Crystal; Space group; Case; Method; Remark; Effective mass of electrons [m_0]
barium indium oxide BaIn2O4; R-3m, rhombohedral; -; r2SCAN+D3(BJ); -; 0.41
lithium silver fluoride Li2AgF3; P-3m1, trigonal; -; LAK; doubtful: the cell isn't fully relaxed; 1.14
skippenite (Bi2Se2Te); R-3m; +1.2% uniaxial strain along [0001]; LDA; -; 0.13
BaHfSb2O8; C2/m, monoclinic; at the lattice parameters of BaHfAs2O8; r2SCAN; -; 0.49